tantalum disulfide, atomically thin sheet, biaxial in-plane strain ε = +2.4% / PBEsol / WF: 6.02 eV
Hg2PBr, sheet / WC (remark: doubtful) / WF: 4.00 eV
MoReS$_4$, atomically thin sheet, uniaxial strain ε$_{yy}$ = +0.5%, y in-plane and ⊥ shortest lattice vector / MS2 / WF: 4.63 eV
Re$_2$Te$_3$S, atomically thin sheet / PBEsol (remark: doubtful) / WF: 4.27 eV
TaWS$_2$Se$_2$, atomically thin sheet / PBE+SOC (remark: doubtful) / WF: 5.50 eV
TiSnSe$_4$, atomically thin sheet, biaxial in-plane strain ε = -1% / rSCAN / WF: 5.81 eV
rhodium dioxide, atomically thin sheet, biaxial in-plane strain ε = -2% / PBEsol / WF: 6.89 eV
MoReSe$_4$, atomically thin sheet, uniaxially strained by +0.75% along a shortest lattice vector / optB88-vdW / WF: 4.56 eV